Calculated properties

Crystal	Symmetry	Functional	Remark	Result
hafnium tin zirconium sulfide HfSnZr2S8	P2/m, No. 10	r²SCAN+rVV10	-	theoretical band gap 0.5 eV
PtCu2	I4/mmm	LDA	doubtful: it includes the strain energy of another functional's geometry	formation energy -0.1 eV per atom